Calculated properties

| crystal | symmetry | system | theory | remark | result |
|---|---|---|---|---|---|
| tetrabasic lead sulphate | P21/c | O-site vacancy (V_O), site 4e at 0.14 0.67 0.21 | r2SCAN with HSE06 band edges | further charges may be stable | E(2+/0) - E_VBM 2.15 eV; E_CBM - E(2+/0) 1.30 eV |
| AgZn2GaSe4 (silver zinc gallium selenide) | I-42m | F atom occupying a Se lattice site (F_Se) | r2SCAN with HSE06 band edges | - | E(+/-) - E_VBM 1.40 eV; E_CBM - E(+/-) 0.43 eV |